DFT results

C (space group Fd-3m, #227), Zn substitutional, charge -1, spin 1/2, about C3v symmetry, nucleus: C with 4 C at 1.49 to 1.56 Å, 1.49 Å from the atom with the most spin, mean of 3 alike / PBEsol on HSE06 geometries (remark: a mean over unlike nuclei or directions) / ¹³C Fermi contact term a -10.4 MHz / b(¹³C) (where A∥ = a + 2b) 1.57 MHz / atomic spin population (Voronoi partitioning) 0.008 electrons
4H-SiC (space group P63mc, #186), Ir substitutional on Si, 4H polytype, charge -2, spin 3/2, on the hexagonal site of Si, about C3v symmetry, nucleus: C with 4 Si at 1.86 to 1.91 Å, 4.77 Å from the atom with the most spin, mean of 6 alike / r²SCAN on HSE06 geometries (remark: in a test radical the isotropic part was over 25% off the all-electron value) / ¹³C Fermi contact term a 9.03 MHz / b(¹³C) (where A∥ = a + 2b) 0.87 MHz